| Formula | Space group | Functional | Elastic Debye temperature [K] |
|---|---|---|---|
| Bi3Sc4Te | Cmmm | DFT (PBEsol) | 245.3 |
| HgCu2I4 | P-42m | DFT (PBEsol) | 134.3 |